CH<sub>3</sub>CH* + O* → CH<sub>3</sub>C* + OH* step on the (100) surface of Rh by rev-vdW-DF2 (remark: this method missed its lab check) => activation energy E<sub>a</sub> (reference: reactants adsorbed separately) 0.64 eV
a shorted capacitor of wurtzite Al0.67Sc0.33N (0001) between Mo(110) electrodes, 8 cation planes thick, ordered alloy with zigzag chains of the rarer cation, bcc Mo strained to fit the film, abrupt single-domain model, with Pt in place of the metal of the electrode's first plane at its top interface, polarized away from the top interface by r2SCAN+rVV10 (remark: not checked against measurements; an electrode reconstructed) => change in the top-interface n-type Schottky barrier height relative to the unmodified interface 0.83 eV
a single Mg adatom at a close-packed step of Pt(100) by transition-state theory on PBEsol with r2SCAN+rVV10's prefactor (remark: the same calculation in r2SCAN+rVV10 missed its lab check on barriers) => jump rate per path parallel to the step at its foot, 25 °C 130000 s⁻¹, jump rate per path parallel to the step at its foot, 100 °C 4.5e+06 s⁻¹, jump rate per path parallel to the step at its foot, 250 °C 2.6e+08 s⁻¹, jump rate per path parallel to the step at its foot, 400 °C 2.4e+09 s⁻¹
Si(100)-(2×1), with one H on each dimer atom, band of the wag of BH2 bonded to B (mixed with the wag of H bonded to two B; torsion of BH2 bonded to B; one mode per cell) at the reacting site after the step Si-H* + B2H6 → Si-B2H5* + H2, 1.2 nm² cell by r2SCAN+rVV10 (remark: the product may have lower forms) => harmonic vibrational wavenumber ν̃ 918 1/cm